RPBE run on Ba3CdInSb4 (Cm) finished: E_f = -0.8 eV/atom
PBE0 run on ordered Mg0.25Cd0.75Se0.5Te0.5 (Pm), neutral vacant Se site (next to 4 Cd), 32 atoms per supercell finished: theoretical largest Eg near the Fermi energy = 2.756 eV, theoretical energy gap between occupied and unoccupied states = 2.756 eV
DFT (r2SCAN) run on TiSi3O8 (Immm) finished: me* = 1.62 m_0
MACE-MPA-0 (machine-learned potential) run on β-AgMgSb(100) surface (P4/nmm), 11.1 Å thick film finished: surface energy per unit area = 0.5 J/m^2